First-principles data

Q: What does DFT-PBE give for orthorhombic GeHfO8Sn2 (Imm2)?
A: The bulk modulus is 186 GPa.

Q: What does PET-OMAD-S (machine-learned potential) give for monoclinic CNbTa (Cm)?
A: The bulk modulus is 246 GPa.

Q: What does DFT-PBEsol give for tetragonal Na3PSe4 (P-421c)?
A: The bulk modulus is 23 GPa.

Task: estimate the DFT-PBEsol result for orthorhombic In2N4ScY (Pmm2).
Answer: bulk modulus 181 GPa

Q: What does PET-OMat-S (machine-learned potential) give for cubic AgRh3 (Pm-3m)?
A: The bulk modulus is 192 GPa.

Task: estimate the DFT-PBE result for tetragonal As3Ca2CsRb4 (I4/mmm).
Answer: bulk modulus 18 GPa

Q: What does DFT (LDA) give for tetragonal Ca2MoO8W (I-4)?
A: The bulk modulus is 95 GPa.

Q: What does DFT-PBEsol give for trigonal AlGa3In2N6 (P3m1)?
A: The bulk modulus is 166 GPa.

Task: estimate the r2SCAN+D3(BJ) result for Hg3Zn3Se3Te2S (P31m).
Answer: bulk modulus 55 GPa

Task: estimate the MACE-MPA-0 (machine-learned potential) result for monoclinic Al3C5Ta3 (Cm).
Answer: bulk modulus 199 GPa

Q: What does PET-OMAD-S (machine-learned potential) give for orthorhombic O5TiW (Pmn21)?
A: The bulk modulus is 148 GPa.

Q: What does DFT-PBE give for tetragonal Hg2SeTe (P-4m2)?
A: The bulk modulus is 37 GPa.

Q: What does GFN1-xTB (tight binding) give for cubic CoNi3Si8 (Pm-3m)?
A: The bulk modulus is 109 GPa.

Q: What does MACE-MPA-0 (machine-learned potential) give for tetragonal CNNbTi (I-4m2)?
A: The bulk modulus is 295 GPa.

Task: estimate the MACE-MPA-0+D3(BJ) (machine-learned potential) result for monoclinic Bi2S3Sb2Te3 (C2/m).
Answer: bulk modulus 30 GPa

Q: What does PET-OMAD-S+D3(BJ) (machine-learned potential) give for W2Mo2TeS3Se4 (Pm)?
A: The bulk modulus is 69 GPa.